Q: What does HSE06 give for I(Te) (site 1 of 3) in monoclinic TiSn3S4Te4 in Cm (site fraction 1/8)?
A: The calculated energy separation between the highest filled and lowest empty states is 0.000 eV.

Q: What does HSE06+D3(BJ) give for a neutral Sn-on-Hf antisite in HfZr2SnSe8 in P-3m1 (48-atom cell)?
A: The calculated energy separation between the highest filled and lowest empty states is 0.039 eV.